DFT results

compound & system & theory & result \\
\hline
aqueous [SnCl2(OH)2(H2O)2] & octahedral, singlet & B3LYP-D4/C-PCM with no outer waters & shortest Sn–Cl bond distance 2.416 angstrom; largest tin–chlorine bond distance 2.425 angstrom; Sn–OH distance 2.019 angstrom; shortest Sn–O(water) distance 2.281 angstrom; longest Sn–OH2 bond length 2.287 angstrom \\
[SnCl4]2- (solvent: water) & distorted seesaw, singlet & B3LYP-D4/C-PCM with no outer waters & shortest Sn–Cl bond distance 2.580 angstrom; largest tin–chlorine bond distance 2.859 angstrom \\